{"formula": "short-circuited IrAl/PbZr0.5Ti0.5O3/IrAl (001) heterostructure with Ir-terminated IrAl and with PbZr0.5Ti0.5O3 in the tetragonal P4mm phase", "case": "16 cation planes thick, ending in (Zr,Ti)O2 below and PbO above, ordered alloy, CsCl-type IrAl strained to fit the film, abrupt single-domain model, polarized away from the top interface", "xc": "r2SCAN+rVV10", "remark": "not checked against measurements; the electrode is strained by up to 5.7%; carriers spilled into the film in r2SCAN+rVV10, so barriers and fields reflect a pinned band edge, not the interface", "zero-field polarization along the film normal for the mid-film geometry [μC/cm²]": 72.2, "D (mid-film) [μC/cm²]": 69.6}
{"formula": "tetragonal P4mm PbZr0.5Ti0.5O3(001) ferroelectric capacitor with Cr(001) electrodes under short-circuit boundary conditions", "case": "17 cation planes thick, ending in (Zr,Ti)O2, ordered alloy, bcc Cr strained to fit the film, abrupt single-domain model", "xc": "r2SCAN+rVV10", "remark": "not checked against measurements; carriers spilled into the film in r2SCAN+rVV10, so barriers and fields reflect a pinned band edge, not the interface", "zero-field polarization along the film normal for the mid-film geometry [μC/cm²]": 80.4, "D (mid-film) [μC/cm²]": 79.2}
{"formula": "MFM capacitor at V = 0 (film: Pca21 Hf0.5Zr0.5O2 (001), both electrodes: TiN (111) with N termination)", "case": "8 cation planes thick, ordered alloy, rock-salt TiN strained to fit the film, abrupt single-domain model, polarization counted from cubic fluorite, with 1 O added for each outermost cation at its top interface, polarized away from the top interface", "xc": "r2SCAN+rVV10", "remark": "not checked against measurements; an electrode reconstructed", "out-of-plane zero-field polarization of the structure at the film center, relative to cubic fluorite [μC/cm²]": 59.3, "εzz at the film center (relative to bulk at the same in-plane lattice) [%]": -0.4}